DFT results

| Compound | Space group | System | Functional | Remark | Result |
|---|---|---|---|---|---|
| tetragonal Y2PdGa(110) slab | P4/mmm | slab thickness = 7.4 Å | r2SCAN+SOC | doubtful | density of states within about 0.2 eV of the Fermi energy 0.852 states/eV per atom |
| V4ZnGeC2 | P-6m2 | - | LDA | - | density of states within about 0.2 eV of the Fermi energy 0.573 states/eV per atom |
| PdAgS4 | P2/c | (010) surface, 11.6 Å film | N12 | - | density of states within about 0.2 eV of the Fermi energy 0.615 states/eV per atom |
| orthorhombic Ba5ZnIn2(010) slab | Pbam | slab thickness = 21.2 Å | r2SCAN+SOC | - | density of states within about 0.2 eV of the Fermi energy 0.743 states/eV per atom |
| monoclinic KOsOBr4 | C2/m | atomically thin sheet, 1-layer | LDA | doubtful | density of states within about 0.2 eV of the Fermi energy 1.154 states/eV per atom; highest spin magnetic moment among all atomic sites 0.000 μ_B |
| BaPtGa3 | - | (100)-oriented film, thickness ≈ 11 Å | PBEsol | - | density of states within about 0.2 eV of the Fermi energy 0.622 states/eV per atom |
| cubic TaFe(110) slab | Pm-3m | slab thickness = 10.7 Å | SCAN+rVV10 | - | density of states within about 0.2 eV of the Fermi energy 0.778 states/eV per atom; spin polarisation of the electronic states near the Fermi level 28.73 %; highest spin magnetic moment among all atomic sites 1.480 μ_B |
| dihafnium silicide | - | (100)-oriented film, roughly 10 Å in thickness, outermost Hf sites occupied by Nb | PBEsol | - | density of states within about 0.2 eV of the Fermi energy 0.953 states/eV per atom |
| VW2 | I4/mmm | (001) surface, 18.5 Å film | r2SCAN+rVV10+SOC | - | density of states within about 0.2 eV of the Fermi energy 0.779 states/eV per atom |
| Ti5TaCo6 | - | (010)-oriented film, approximately 12 Å thick, {110} in cubic notation, with nickel replacing the outermost cobalt | r2SCAN | - | density of states within about 0.2 eV of the Fermi energy 0.713 states/eV per atom; spin polarisation of the electronic states near the Fermi level 53.81 % |
| rhombohedral Ti3VCN3 | R3m | - | r2SCAN+D3(BJ) | - | density of states within about 0.2 eV of the Fermi energy 0.414 states/eV per atom |
| L21 UNi2In | - | - | PBEsol+SOC | - | density of states within about 0.2 eV of the Fermi energy 1.442 states/eV per atom |
| SrRhSn | P4/nmm | (100) surface, 9.0 Å film | PBEsol | - | density of states within about 0.2 eV of the Fermi energy 0.567 states/eV per atom |
| ScNi2P2 | I4/mmm | - | HSE03 | - | density of states within about 0.2 eV of the Fermi energy 0.222 states/eV per atom |
| Ba2Au | Fd-3m | (110) surface, 11.6 Å film | v2-sregTM | - | density of states within about 0.2 eV of the Fermi energy 0.833 states/eV per atom |
| tetragonal ScNi2Al2(100) slab | P4/nmm | slab thickness = 5.7 Å | r2SCAN+rVV10 | - | density of states within about 0.2 eV of the Fermi energy 0.689 states/eV per atom |
| tetragonal LaZnNiGe2 | I-4m2 | - | LDA | - | density of states within about 0.2 eV of the Fermi energy 0.299 states/eV per atom |
| tetragonal Sc2ZrZn | P4/mmm | - | optB88-vdW | - | density of states within about 0.2 eV of the Fermi energy 1.123 states/eV per atom |
| hexagonal NbAu2(11-20) slab | P6/mmm | slab thickness = 9.2 Å | HSE06 | - | density of states within about 0.2 eV of the Fermi energy 0.753 states/eV per atom |
| hexagonal LaZnAsN(11-20) slab | P63mc | slab thickness = 4.0 Å | r2SCAN | - | density of states within about 0.2 eV of the Fermi energy 0.931 states/eV per atom |
| tetragonal NbSn2(100) slab | I4/mmm | slab thickness = 5.4 Å | r2SCAN | - | density of states within about 0.2 eV of the Fermi energy 0.641 states/eV per atom |
| monoclinic Nb6Mo(100) slab | C2/m | slab thickness = 15.3 Å | r2SCAN | - | density of states within about 0.2 eV of the Fermi energy 1.107 states/eV per atom |
| tetragonal Ir2NiO6(100) slab | P42/mnm | slab thickness = 6.6 Å | PBEsol | - | density of states within about 0.2 eV of the Fermi energy 0.687 states/eV per atom; spin polarisation of the electronic states near the Fermi level -18.38 %; highest spin magnetic moment among all atomic sites 0.658 μ_B |
| LaYPt2 | Amm2 | - | PBEsol | - | density of states within about 0.2 eV of the Fermi energy 0.655 states/eV per atom; mean carrier speed at the Fermi energy 4.856 10⁵ m/s |
| trigonal RuRh2 | P-3m1 | - | HSE06 | - | density of states within about 0.2 eV of the Fermi energy 0.818 states/eV per atom; mean carrier speed at the Fermi energy 7.036 10⁵ m/s |
| rhombohedral Hf3N2 | R-3c | - | PBEsol | - | density of states within about 0.2 eV of the Fermi energy 0.370 states/eV per atom |
| orthorhombic La2PtPd2(001) slab | Immm | slab thickness = 8.0 Å | HSE12s+SOC | - | density of states within about 0.2 eV of the Fermi energy 0.629 states/eV per atom |
| TiPd2Sn | - | (100)-oriented film, thickness ≈ 8 Å, indexed as {110} in the underlying tetragonal cell, Ni substituted for the outermost Pd | r2SCAN | - | density of states within about 0.2 eV of the Fermi energy 0.636 states/eV per atom; spin polarisation of the electronic states near the Fermi level 15.98 %; highest spin magnetic moment among all atomic sites 1.219 μ_B |
| tetragonal WZnAl2(100) slab | I-4m2 | slab thickness = 9.2 Å | HSE06 | - | density of states within about 0.2 eV of the Fermi energy 0.232 states/eV per atom |
| rhombohedral Zr3NbS8 | R-3m | atomically thin sheet, 2-layer slab | HSE06 | - | density of states within about 0.2 eV of the Fermi energy 0.370 states/eV per atom |
| MgRh2 | - | (10-10)-oriented film, thickness ≈ 13 Å | HSE06 | - | density of states within about 0.2 eV of the Fermi energy 0.478 states/eV per atom |
| trigonal VW3CN3(11-20) slab | P3m1 | slab thickness = 4.3 Å | r2SCAN | - | density of states within about 0.2 eV of the Fermi energy 0.794 states/eV per atom |